Q: What does DFT-r2SCAN give for Ta3O7F [Pmma]?
A: The electronic permittivity is 4.57.

Q: What does DFT-r2SCAN give for monoclinic C4 Ca1 O4 [No. 12]?
A: The electronic permittivity is 2.95, the lowest optical vibration at Γ is 54 cm⁻¹ and the highest vibration at Γ, with the longitudinal shift is 1843 cm⁻¹.

Task: estimate the DFT-r2SCAN result for orthorhombic Ba1 Ge2 [No. 62].
Answer: electronic permittivity 12.02

Task: estimate the DFT-r2SCAN result for tetragonal ordered Cs0.4K1.6UO4 [No. 87].
Answer: electronic permittivity 3.65